Simulation summary

zinc-blende gallium arsenide (F-43m), H-As pair (H_{i}–As_{Ga}), charge -1, C3v symmetry, local vibrational mode: the 2nd highest of 2, a bend or wag of H across its bond to As, 2-fold degenerate | r2SCAN meta-GGA | share of the mode's kinetic energy (on the defect's H) 0.99
diamond cubic silicon (Fd-3m), Te-S pair (Te_{Si}–S_{Si}), charge +1, spin 1/2, about Cs symmetry, nucleus: Si with 1 S at 2.31 Å and 3 Si at 2.33 to 2.35 Å, with the most spin, mean of 2 alike | PBEsol on HSE06 geometries (remark: probably depends on the cell's size; sensitive to the k-mesh; the isotropic part lacks core polarization) | isotropic ²⁹Si hyperfine coupling a -16.8 MHz | axial ²⁹Si hyperfine coupling b (A∥ = a + 2b) -7.03 MHz
zinc oxide (P63mc), wurtzite phase, (10-10) biaxial tension, equal in-plane strains, zero stress normal to the plane | r2SCAN meta-GGA | strain energy (at 0.8% biaxial strain) 1.0 meV/atom | strain energy (at 2% biaxial strain) 5.8 meV/atom | strain energy (at 4% biaxial strain) 23.1 meV/atom | strain energy (at 6% biaxial strain) 51.9 meV/atom | strain energy (at 8% biaxial strain) 91.7 meV/atom | strain energy (at 10% biaxial strain) 141.4 meV/atom
Ru at the coincidence interface of Rh(111) with TiN(001), one solute atom per 1.00 nm², matched at 16:11 surface cells, rotated by 4.3°, TiN strained by 2.4% and -0.8% | r2SCAN meta-GGA (remark: this method missed its lab check; an idealized interface, with no sites tried inside the TiN; the host has moments that may be an artifact) | Rice-Wang change in the work of separation per solute atom (negative if embrittling) (solute on the TiN fracture surface) 2.99 eV | change in the work of separation per area (solute on the TiN fracture surface) 0.48 J/m²
breaking of the boron–oxygen bond of BF2–OSi(OH)3, a molecular model of borosilicate glass, by the F⁻ anion in water, 3 added explicit waters, c(etchant) = 1 mol/L, along the associative path | ωB97M-V/SMD//B3LYP-D4 (remark: this method missed its lab check; the change with temperature is unreliable; the vibrations don't confirm a saddle) | Gibbs energy barrier at 80 °C (largest rise from the reactants or any minimum reached first, even off the path) 96.0 kJ/mol | log10 of the Eyring rate per bond in s⁻¹ (80 °C, 1 mol/L of etchant) -1.3
amorphous indium gallium zinc oxide with an atomic ratio of In:Ga:Zn = 1:4:1, Ga atom (bonded to 4 O; 3.71 Å from the defect) at interstitial H (charge -1; as H on metal; nearest metals Ga at 1.7 Å, Zn at 1.8 Å, Ga at 2.8 Å, Ga at 3.0 Å and Ga at 3.1 Å) | r2SCAN meta-GGA (remark: not checked against measurements; a learned potential made the glass; usually not the lowest form at this charge; without the cell's charged background, about 0.2 eV higher per unit of positive charge; with the core hole its sign may differ) | initial-state Ga 1s binding-energy shift (relative to its element's mean in the defect-free film) -0.53 eV | initial-state Ga 1s binding-energy shift (relative to the same atom without the defect) -0.01 eV
bare, unpassivated (001) surface of the C54 polymorph of TiSi2, surface Si atom (bonded to Si and 4 Ti, and to Ti of the adsorbate; 0.1 Å below the adsorbate-free surface's top heavy atom; one of 2 alike) beside intact adsorbed TiF4, surface concentration Γ = 0.64 nm⁻² | PBEsol ΔSCF on r2SCAN+rVV10 geometries (remark: its lab check passed, but had no case like this; the thin slab distorts; the surface is metastable, as it has a lower form) | core-level Si 2p3/2 binding energy (from the Fermi level, calibrated to one measured line) 99.13 eV | core-level Si 2p3/2 binding-energy shift (relative to the substrate's own line) -0.03 eV
α-quartz silica (P3221), P-Mg pair (P_{Si}–Mg_{Si}), total magnetic moment 1 μB for q = 0 and 0 μB for q = -1 | DD-r2SCAN | mass-weighted displacement ΔQ between the charge states (0/-1) 2.69 amu^½ Å | largest displacement of an atom between the charge states (0/-1) 0.22 Å